DFT (LDA) run on monoclinic ClN3Pb (space group P2_1/m) (remark: doubtful: it includes the strain energy of another functional's geometry) finished: enthalpy of formation = -0.3 eV/atom
DFT-HSE06 run on trigonal LaMgNi2Sb2 (space group P-3m1) finished: enthalpy of formation = -0.8 eV/atom